Calculated properties

formula, space group, method, electronic density of states at the Fermi level N(EF) [per eV per atom]
Ba2Au3ZnGe4, P-4m2, r²SCAN, 0.38
MnTbGe, Pnma, r²SCAN, 0.51
Zn5Ni4Fe, P4/mmm, r²SCAN, 0.35
Ir2RhSc3, P-3m1, r²SCAN, 0.26
SrHf4Te8, C2/m, r²SCAN+rVV10, 0.37
Ga2Au5Ca2, P4/mmm, r²SCAN, 0.32
In3PtLa, I4mm, r²SCAN, 0.47
Cr2Pd5Pt5, C2/m, r²SCAN, 1.23
Rh2Fe3Y2B4, Fmmm, r²SCAN, 0.15
Mo4Ta5Hf, P4/mmm, r²SCAN, 0.91
Pd5SbTe, P4/mmm, r²SCAN, 0.57
CaUPd6, P4/mmm, r²SCAN, 0.32
BiRh4Ba2Sb3, P-4m2, r²SCAN, 0.68
Zn2Mg15La2, R-3m, r²SCAN, 0.41
Ga4InPt3Ca2, P-4m2, r²SCAN, 0.44
In8Mg2Ca, C2/m, r²SCAN, 0.39